Computed values

HSE06 run on HfZrO4 [Pc], Ta on Hf's site next to interstitial O, polar orthorhombic phase, Hf and Zr in alternate (001) planes, charge -2, spin 1/2, about C1 symmetry, nucleus: O with 2 Zr at 2.07 to 2.17 Å, 1 Hf at 2.08 Å and 1 Ta at 2.65 Å, 2.65 Å from the atom with the most spin finished: principal ¹⁷O hyperfine value (smallest in size) = -3.44 MHz, principal ¹⁷O hyperfine value (middle in size) = -3.52 MHz, principal ¹⁷O hyperfine value (largest in size) = -4.98 MHz, core-polarization part of the isotropic ¹⁷O hyperfine coupling = -0.07 MHz
LDA run on layered hexagonal (held flat) AlN with Mg on 8.33% of the cation sites and Zr on 8.33% of the cation sites, clamped to the wurtzite phase's (0001) plane at +2% biaxial strain, one quasi-random Al40Mg4Zr4N48 cell (remark: not checked against measurements) finished: energy relative to the wurtzite film = 160.6 meV per formula unit
a mean-field microkinetic model on r2SCAN+rVV10//rev-vdW-DF2 (worse than guessing on published processes) run on thermal ALD of Rh on Rh(111) from Rh(MeCp)(chd), then O3, then H2, doses: 10 Pa for 2 s then 100 Pa for 10 s then 100 Pa for 10 s, with 5 s purges, chd: 1,3-cyclohexadiene (remark: this model missed its lab check; the model has no sink for the precursor's carbon, so any that stays limits growth; the slab's lower magnetic state isn't used; no growth of Rh, with solid C favoured; that may be false, as this functional puts deposition too far uphill) finished: net Rh growth per cycle (100 °C) = 0.0060 atoms/nm²
r2SCAN run on amorphous Ga-Zn oxide (Ga:Zn = 2:1), Ga atom (bonded to 5 O; 3.61 Å from the defect) at interstitial H (charge -1; as H on metal; nearest metals Ga at 1.7 Å, Ga at 1.8 Å, Zn at 2.7 Å, Zn at 3.0 Å and Ga at 3.1 Å) (remark: not checked against measurements; a learned potential made the glass; usually not the lowest form at this charge; without the cell's charged background, about 0.2 eV higher per unit of positive charge; with the core hole its sign may differ) finished: initial-state Ga 1s binding-energy shift (relative to its element's mean in the defect-free film) = -0.43 eV, initial-state Ga 1s binding-energy shift (relative to the same atom without the defect) = -0.40 eV
rev-vdW-DF2//r2SCAN+rVV10 run on SnF4 bulk [I4/mmm], etch reaction SnF4(s) + 3 NH3(g) → SnF(NH2)3(g) + 3 HF(g) (remark: only r2SCAN+rVV10 has a lab check's verdict) finished: overall reaction energy per atom removed = 2.78 eV
DD-PBE0 on HSE06 geometries run on α-quartz GeO2, aluminum-vacancy pair (Al(Ge)–V(O)), charge 0, spin 1/2, about C1 symmetry, nucleus: Ge with 3 O at 1.76 to 1.78 Å, with the most spin finished: quadrupole coupling eQVzz/h of ⁷³Ge = -10.0 MHz, net spin on the atom (in its Voronoi cell) = 0.632 electrons
r2SCAN+rVV10//rev-vdW-DF2 run on SiCl4 on Ru/Si-terminated RuSi(110) (CsCl type) with 6.2 Cl/nm² precoverage, simulation cell of 0.97 nm² in the surface plane (remark: the same calculation in rev-vdW-DF2 missed its lab check on clean surfaces) finished: adsorption energy (negative if bound) = -0.38 eV, change in adsorption energy from the clean surface (positive if weaker) = 0.15 eV
r2SCAN run on corundum (Al2O3), calcium-vacancy pair (Ca(Al)–V(O)), charge +1, atom: Al with 5 O at 1.74 to 1.96 Å, 2.1 Å from the defect finished: Bader charge of Al (ground state) = 2.48 e, change in the Bader charge of Al (from the perfect crystal) = -0.03 e
HSE06 run on 4H-SiC, chlorine-carbon pair (Cl(C)–C(i)), at the h site of C, total magnetic moment 0 μ_B for q = +1 and 1 μ_B for q = 0, metastable configuration for q = +1 (remark: it has rearranged away from the named sites; from an extrapolated curve; such barriers missed their lab check, and real ones can be far lower) finished: classical capture barrier from the configuration-coordinate curves (electron capture at charge +1) = 0.07 eV
r2SCAN+rVV10 run on SiH2(NHtBu)2 adsorbed on bare bixbyite Y2O3(111), undissociated, 0.52 molecules/nm² finished: deformation energy of the surface = 0.85 eV, deformation energy of the adsorbate = 4.17 eV, interaction energy of the deformed adsorbate and surface = -7.33 eV, nonlocal dispersion term of the adsorption energy = -0.75 eV
rev-vdW-DF2 run on CH3CH2I adsorbed on the (0001) surface of ruthenium precovered with 1.3 hfac per nm², 1.59 nm² cell, hfac: hexafluoroacetylacetonate (remark: this method missed its lab check on clean surfaces) finished: adsorption energy (negative if bound) = -1.73 eV
RPBE on rescaled r2SCAN geometries run on Pd2Al3 [P-3m1], free-standing 1.25 nm diameter [0001] nanowire, 40 atoms per repeat, as Al24Pd16 finished: density of states at the Fermi level = 0.379 states/(eV atom)
TASK on r2SCAN+rVV10 geometries run on a shorted capacitor of tetragonal (P4mm) PbTiO3 (001) between SrO-ended SrRuO3(001) electrodes, 17 cation planes thick, ending in TiO2, cubic perovskite SrRuO3 strained to fit the film, abrupt single-domain model, with Nb in place of all the outermost cations at its top interface, polarized away from the top interface, reached by spontaneous reversal from the opposite polarity (remark: not checked against measurements; sensitive to the k-mesh; carriers spilled into the film in r2SCAN+rVV10, so barriers and fields reflect a pinned band edge, not the interface; electrons in the film probably pin an interface's barrier; sensitive to spin in the reference capacitor; a band edge is near the Fermi level in r2SCAN+rVV10, so carriers may spill into the film in the reference capacitor) finished: shift of the top interface's electron barrier from the stoichiometric interface's (with the stoichiometric capacitor polarized the opposite way) = 0.26 eV
HISS run on GaP, arsenic incorporated on the gallium sublattice (As(Ga)), total magnetic moment 1 μB for q = +1 and 0 μB for q = 0 (remark: such values missed their lab check) finished: relaxation energy (charge +1, from the geometry of charge 0) = 0.19 eV, Huang Rhys factor (charge +1, from the geometry of charge 0) = 6.4, effective phonon energy (charge +1, along the +1/0 configuration coordinate) = 28 meV, relaxation energy (charge 0, from the geometry of charge +1) = 0.20 eV, Huang Rhys factor (charge 0, from the geometry of charge +1) = 6.6, effective phonon energy (charge 0, along the +1/0 configuration coordinate) = 28 meV
r2SCAN run on amorphous oxide with a metal composition of In:Ga:Zn = 5:1:6, Zn atom (bonded to 4 O; 3.09 Å from the defect) at an O vacancy (charge +2; the missing O was bonded to 2 In and 2 Zn; nearest metals Zn at 2.1 Å, In at 2.2 Å, In at 2.6 Å, Zn at 2.8 Å and Zn at 3.1 Å) (remark: not checked against measurements; a learned potential made the glass; without the cell's charged background, about 0.2 eV higher per unit of positive charge; with the core hole its sign may differ) finished: initial-state Zn 1s binding-energy shift (relative to its element's mean in the defect-free film) = 0.27 eV, initial-state Zn 1s binding-energy shift (relative to the same atom without the defect) = 0.28 eV
r2SCAN run on In at the coincidence interface of Mo(110) with bcc Ta(110), one solute atom per 0.63 nm², matched at 9:8 surface cells, rotated by 19.5°, Ta strained by 1.1% and 1.1% (remark: not checked against measurements; an idealized interface, with no sites tried inside the Ta; an atom of the conductor has entered the other material) finished: free-surface segregation energy from a substitutional site in bulk Mo (negative if bound) (solute on the Ta fracture surface) = -1.43 eV
r2SCAN+rVV10 run on CoSi2(001)/Pca2_1-Hf0.5Zr0.5O2(001)/CoSi2(001) junction in short circuit with Si termination of both electrodes, 8 cation planes thick, ordered alloy, fluorite-type CoSi2 strained to fit the film, abrupt single-domain model, polarization counted from cubic fluorite, with 1/2 O added and 1/2 H added for each outermost cation at its top interface, at the bottom electrode (remark: this method missed its lab check; the electrode is strained by up to 5.1%; an electrode reconstructed; includes any change in the interface's bonding) finished: effective screening length = -0.020 Å
finite-field PBEsol run on β-Si3N4(0001) with surface densities of 6.0 nm⁻² for NH2 and 6.0 nm⁻² for NH, those unreacted N-H bonds that were held in place (15 per cell) around the step N-HfCl(NH2)2* + NH3 → N-Hf(NH2)3* + HCl (earlier: HfCl4 binds at N-H and loses Cl as HCl, then NH3 replaces the grafted group's Cl with NH2, releasing HCl (twice)), lateral cell size 1.5 nm² (remark: not checked against measurements; each bond is taken as a local mode) finished: summed infrared intensity of their stretches (before the step, field normal to the surface) = 166 km/mol
HSE06 on r2SCAN+rVV10 geometries run on P42/nmc tetragonal Hf0.5Zr0.5O2, Pr on 18.8% of cation sites, compensating O vacancies on 4.69% of O sites, zero external stress, random alloy modelled by one Hf13Zr13Pr6O61 SQS (remark: not checked against measurements; the polar phase is strongly distorted; the tetragonal cell is distorted, and is tetragonal only on average; nearer to cubic than to tetragonal; 4f levels left out) finished: highest filled level relative to the polar Pca21 phase's (aligned at the anions) = 0.12 eV, lowest empty level relative to the polar Pca21 phase's (aligned at the anions) = 0.26 eV
LDA run on an antiparallel bilayer of H-WTe2 on HfS2 in AbC BaB stacking, sites lettered from the bottom, anions in capitals, strained to a common lattice (remark: not checked against measurements; rough, as the gap is nearly or fully closed) finished: energy relative to AbC AcA stacking = 46.32 meV per unit cell, interlayer spacing between the facing atomic planes = 3.216 Å, electrostatic potential step (vacuum above minus below) = 412.5 mV, interlayer shear mode of rigid layers = 8.0 cm-1, interlayer breathing mode of rigid layers = 26.7 cm-1
HSE06 ΔSCF on r2SCAN geometries run on A-type La2O3, silicon-strontium pair (Si(La)–Sr(La)), charge 0, atom: O with 1 Si at 1.65 Å, 2 La at 2.62 to 2.63 Å and 1 Sr at 2.90 Å, 1.6 Å from the defect (remark: such values missed their lab check) finished: core-level O 1s binding-energy shift (relative to the same site in the perfect crystal) = 1.01 eV, core-level O 1s binding-energy shift (relative to the mean over O's sites in the perfect crystal) = 1.14 eV
r2SCAN+rVV10//rev-vdW-DF2 run on the reaction Si2H6* → SiH3SiH2* + H* on Si-terminated tetragonal WSi2(112) precovered with 12.9 O per nm², 1.24 nm² cell (remark: the same calculation in rev-vdW-DF2 missed its lab check on clean surfaces' barriers; the surface itself rearranges; may include a further rebuilding of the surface; it binds differently on the clean surface) finished: energy of the transition state less that on the clean surface, both relative to the gas = 0.71 eV
HSE06 run on MgZn7Se8 [F-43m, #216], gadolinium incorporated on the magnesium sublattice (Gd(Mg)), ordered compound, μ_i set to the pure elements (remark: the guest's 4f shell is frozen; not checked against measurements) finished: formation energy with Fermi level in mid gap = -0.70 eV, most stable charge with Fermi level in mid gap = 1 e, formation energy with Fermi level at valence band top (charge +1) = -1.95 eV
r2SCAN with HSE06 band edges run on InAlP2 [P-4m2, #115], tungsten in an interstitial position (W(i)) (remark: a lower state may be missing) finished: lowest stable charge = 0.00 e
HSE06 run on h-BN [P63/mmc, #194], boron-nitrogen pair (B(N)–N(B)), at the measured lattice, charge -1, spin 1/2, about C1 symmetry, nucleus: N with 2 B at 1.38 to 1.45 Å and 1 N at 1.42 Å, part of the defect, 2.61 Å from the atom with the most spin (remark: this charge is never the stable one) finished: isotropic ¹⁴N hyperfine coupling a = 0.14 MHz, axial ¹⁴N hyperfine coupling b (A∥ = a + 2b) = 2.21 MHz, quadrupole coupling eQVzz/h of ¹⁴N = 5.50 MHz, field-gradient asymmetry η = 0.02, net spin on the atom (in its Voronoi cell) = 0.040 electrons, net s spin on the atom (in its PAW sphere) = 0.001 electrons
r2SCAN with HSE06 band edges + a polaron self-interaction correction run on cubic Sc2O3 [Ia-3], Ba on Sc's site, on the 8a site with 6 O neighbours at a mean 2.12 Å (remark: a charge may not be stable; the host's gap may be too narrow; the carriers probably lie mostly on the host's atoms; this method missed its lab check) finished: transition level above valence band (0/-1) = 1.16 eV, transition level below conduction band (0/-1) = 4.54 eV
r2SCAN+rVV10 run on (111)-oriented germanium in which every top surface atom carries one H atom, etch step (*Ge)SiI3 + HCl(g) → *GeH + SiI3Cl(g) (HCl breaking the last Si-Ge back bond), periodic slab with a lateral area of 1.25 nm² finished: Si-Cl distance at the transition state (a bond that the reaction forms) = 2.95 Å, Ge-H distance at the transition state (a bond that the reaction forms) = 1.94 Å, Cl-H distance at the transition state (a bond that the reaction breaks) = 1.82 Å, Si-Ge distance at the transition state (a bond that the reaction breaks) = 3.12 Å, lower bound on the transition state's imaginary frequency = 766 cm-1
HSE06 run on zinc substituting for silicon near the interface of amorphous SiO2 on amorphous InGaZnO4, within a-SiO2, 2.1 Å beyond interface 2, first shell of 4 O (remark: one site in one model) finished: net spin moment (charge state 0) = 0.00 μB, length of the Zn atom's shortest bond, to O (charge state 0) = 1.866 Å, intrinsic atomic orbital (IAO) charge of the Zn atom (charge state 0) = 1.53 e
RPBE//rev-vdW-DF2 run on AlH2(dmap) adsorbed on Al-terminated NiAl(100), dmap: 1-dimethylamino-2-propoxide (remark: the same calculation in rev-vdW-DF2 missed its lab check) finished: adsorption energy (negative if bound) = -2.02 eV, formation energy (against Al(s), CH4(g), H2O(g), NH3(g) and H2(g)) = 3.07 eV
r2SCAN on HSE06 geometries run on ZnO, nitrogen-sulfur pair (N(O)–S(O)), charge 0, spin 1/2, about Cs symmetry, nucleus: Zn with 3 O at 1.96 to 1.99 Å and 1 N at 1.97 Å, 1.97 Å from the atom with the most spin, mean of 2 alike (remark: the isotropic part lacks core polarization) finished: isotropic ⁶⁷Zn hyperfine coupling a = -8.97 MHz, axial ⁶⁷Zn hyperfine coupling b (A∥ = a + 2b) = 4.86 MHz
dielectric-dependent range-separated hybrid r2SCAN run on sulfur substituting for selenium in a free-standing black-phosphorus-like puckered GeSe monolayer (remark: the defect holds the carrier little better than the perfect sheet does; the same atoms are lower as another defect; an unsure charge correction; such values missed their lab check) finished: transition level above valence band (0/-2) = 2.64 eV, transition level below conduction band (0/-2) = 0.01 eV, transition level relative to the vacuum level (0/-2) = -2.87 eV
HSE06 run on monoclinic HfO2 [P21/c, #14], silicon-tungsten pair (Si(Hf)–W(Hf)), net spin moment: 1 μB for charge +1, 2 μB for charge 0, metastable defect configuration for charge 0 (remark: the host also self-traps holes; such energies were too low in their lab check) finished: vertical emission energy if radiative (hole capture at charge 0) = 3.03 eV, vertical photoionization energy (hole release from charge +1) = 4.98 eV